First-principles data

compound & space group & case & experimental value & functional & remark & result \\
\hline
InBSb2 & P3m1 & - & - & DFT-LDA & - & atomic volume 25 A^3/atom \\
GaAlP2 & P3m1 & on the lattice of GaAlAs2 & - & GGA-PBEsol & - & bulk modulus B 50 GPa \\
ilmenite-type MgSnO3 & R-3 & - & a = 5.25, c = 14.09 Å (ilmenite, X-ray diffraction) & GGA-PBE & - & theoretical density 5.417 g/cc; ⟨d$_{NN}$⟩ 2.063 Å; unit-cell parameter a 5.329 Å; c lattice constant 14.28 Å; average distance from the Sn site to its 3 nearest neighbors 2.058 Å \\
ZnSeCl & P2$_1$/m, No. 11 & - & - & PBE+D3(BJ) & doubtful & near-Fermi-level density of states (DOS, window half-width ≈ 0.2 eV) 0.137 states/eV per atom \\
NbTiN$_2$ & P4/mmm, No. 123 & - & - & GGA-PBEsol & - & near-Fermi-level density of states (DOS, window half-width ≈ 0.2 eV) 0.430 states/eV per atom; Fermi velocity averaged over the Fermi surface 8.430 10⁵ m/s \\
Mg$_2$Ca & I4/mmm, No. 139 & - & - & LAK & - & calculated band gap 0.0 eV \\
Y4ZnN4O & P-43m & - & - & SevenNet-0 (machine-learned potential) & - & minimum optical phonon frequency ω$_{min}$ at the Γ point (imaginary modes negative) -195.5 1/cm \\
ThPd4Al8 & I4/mmm & - & - & AM05 & doubtful: it includes the strain energy of another functional's geometry & formation energy per atom -0.7 eV per atom \\